Computed values

Compound & Symmetry & Case & Theory & Result \\
\hline
TiHfGe & P-62m & (10-10) slab, 6.1 Å thick & DFT-HSE06 & workfunction 4.0 eV \\
NiRuScSi$_2$ & I-4m2 & - & SevenNet-0 (machine-learned potential) & lowest optical phonon frequency at Γ (imaginary shown as negative) 116.0 cm^-1 \\
HgZn2SeTe2 & P1 & neutral Se vacancy (site 1 of 2), 24-atom cell, from the pure elements & DFT-r2SCAN & E$_{form}$ 2.0 eV \\
CaHe2ZrF6 & Fm-3m & (110) surface, 6.0 Å film & DFT-r2SCAN & surface energy per unit area 0.5 J m-2 \\